First-principles data

cubic GaSb in F-43m, 90-degree Shockley partial, Burgers vector 1/6⟨112⟩, line along ⟨110⟩, glide plane (111), core structure: glide set, with the single-period reconstruction, dipole array with cores 21 Å apart by r2SCAN (remark: not checked against measurements; the cell has little or no gap, so it may not be converged) => shortest Ga-Sb bond (at the Sb core) 2.60 Å, longest Ga-Sb bond (at the Sb core) 2.76 Å, Sb-Sb bond length (at the Sb core) 3.10 Å